DFT results

Crystal, System, Theory, Remark, Harmonic wavenumber [cm-1]
clean Si(111)-2×2 with adatoms, "band of the symmetric B-H stretch of BH3 bonded to Si (one mode per cell) at the reacting site after the step B2H6(g) → BH3* + BH3(g) (at an adatom and the nearest rest atom (bare Si and bare Si)), 1.5 nm² cell", rev-vdW-DF2, the product may have lower forms, 2325
"dried amorphous SiO2, with strained, exposed Si and 1.4 free OH per nm²", "band of the O-H stretch of OH bonded to Si (one mode per cell) at the reacting site before the step O-H* + SiMe3(NMe2) → O-SiMe3* + HNMe2, 1.5 nm² cell", rev-vdW-DF2, "such values missed their lab check in r2SCAN+rVV10; one small patch, and a learned potential made the glass", 3715